LDA run on Hf3S4Te2 [#164], neutral H at an interstitial site (H_{i}), periodic cell with 36 atoms finished: DOS near E_F (about ±0.4 eV) = 0.271 states/eV per atom
vdW-DF run on Cu2CaP2 [#129], neutral Ca-on-Cu antisite defect (Ca_{Cu}) (5-fold site), periodic cell with 30 atoms finished: DOS near E_F (about ±0.4 eV) = 0.248 states/eV per atom
OFR2 run on InPt9Ti2 [#123] finished: DOS near E_F (about ±0.4 eV) = 0.416 states/eV per atom
PBEsol run on GaInNb4B2 [#187] finished: DOS near E_F (about ±0.4 eV) = 0.327 states/eV per atom
mBEEF run on Ca4MgAg [P4/mmm], Au substituting for Ag, 1 in 4 finished: DOS near E_F (about ±0.4 eV) = 0.830 states/eV per atom
LDA run on GaPdU [#157] finished: DOS near E_F (about ±0.4 eV) = 1.990 states/eV per atom, degree of spin polarisation around E_F = 64.39 %, highest spin magnetic moment among all atomic sites = 1.762 μ_B
rev-vdW-DF2 run on HfAuAg [I4mm], neutral Hf vacancy, 27-atom cell finished: DOS near E_F (about ±0.4 eV) = 0.419 states/eV per atom
GFN1-xTB (tight binding) run on MoSi5C6 [#156], neutral Si-site vacancy (V_{Si}) (site 1 of 5), periodic cell with 48 atoms finished: DOS near E_F (about ±0.4 eV) = 0.278 states/eV per atom
r2SCAN+D3(BJ)-ATM+SOC run on ZnAuLaAs2 [#156], Cd atom occupying a Zn lattice site (Cd_{Zn}), 1 in every 9 substituted finished: DOS near E_F (about ±0.4 eV) = 0.080 states/eV per atom
HSE06 run on molybdenum, substitutional Pd (Pd_{Mo}), 1 in every 32 substituted (remark: doubtful) finished: DOS near E_F (about ±0.4 eV) = 0.505 states/eV per atom
r2SCAN+rVV10 run on 2H-niobium(IV) sulfide [#194], C atom occupying a S lattice site (C_{S}), 1 in every 16 substituted finished: DOS near E_F (about ±0.4 eV) = 0.485 states/eV per atom
PBEsol run on Zr8N7 [C2/m] finished: DOS near E_F (about ±0.4 eV) = 0.315 states/eV per atom
r2SCAN+SOC run on GaPt9Hf2 [#123], neutral Pt-on-Hf antisite defect (Pt_{Hf}), periodic cell with 24 atoms finished: DOS near E_F (about ±0.4 eV) = 0.671 states/eV per atom
PBEsol run on Ni3RuTi4 [#123], Co atom occupying a Ni lattice site (Co_{Ni}) (site 2 of 3), 1 in every 12 substituted finished: DOS near E_F (about ±0.4 eV) = 1.179 states/eV per atom, degree of spin polarisation around E_F = 0.49 %, M_tot per cell = 0.461 μ_B, highest spin magnetic moment among all atomic sites = 0.396 μ_B
PBEsol run on BiLaBa [#139], neutral La-on-Ba antisite defect (La_{Ba}), periodic cell with 30 atoms finished: DOS near E_F (about ±0.4 eV) = 1.178 states/eV per atom
PBEsol+U run on Ni4MnCe [#216] finished: DOS near E_F (about ±0.4 eV) = 1.033 states/eV per atom, degree of spin polarisation around E_F = -37.53 %, highest spin magnetic moment among all atomic sites = 3.748 μ_B